First-principles data

wurtzite AlN (P6_3mc, hexagonal), Mg dopant on an Al site paired with a Si dopant on an Al site, charge +1, spin 1/2, about C1 symmetry, nucleus: Al with 4 N at 1.86 to 1.91 Å, 1.91 Å from the atom with the most spin | PBEsol on HSE06 geometries | ²⁷Al nuclear quadrupole coupling constant (NQCC): 4.42 MHz | N↑ − N↓ in the atom's Voronoi cell: 0.000 electrons
alpha-Al2O3 (R-3c, rhombohedral), Nb dopant on an Al site, charge -1, spin 3/2, about C3 symmetry, nucleus: Al with 6 O at 1.84 to 2.01 Å, 3.52 Å from the atom with the most spin, mean of 3 alike | DD-PBE0 on HSE06 geometries | ²⁷Al nuclear quadrupole coupling constant (NQCC): -7.22 MHz | N↑ − N↓ in the atom's Voronoi cell: 0.004 electrons